At the RPBE + dilute-defect thermodynamics level, Al6Re in Cmcm (0.2 at.% excess Re) (remark: the same calculation in r2SCAN missed its lab check on diffusion in compounds; a lower path may exist; may not be converged with the cell's size) shows a total effective barrier to diffusion via V_Re in the a direction at 300 °C, formation and migration included of 6.58 eV.